Formula; Case; Method; Surface energy [J/m^2]
anti-NiAs-type niobium nitride (10-10) surface; 5.2 Å film; GGA-PBE; 2.1